Computed values

r²SCAN gives AlBiCu2S4 (I-42m) a formation energy per atom of -0.6 eV/atom.

r²SCAN predicts that Mg3Pt2Sr (C2/m) has a number of electrons in occupied 5d states per Pt atom of 9.6 and a Pt 5d-band center vs. EF (occupied states) of -3.08 eV.

HSE predicts that TbTmO2(OH)2 (Pm) (remark: 4f levels left out) has a calculated smallest direct band-gap energy Eg,dir of 5.73 eV.

r²SCAN gives Pt2RhS4 (Imma) a V/N of 18 A^3/atom.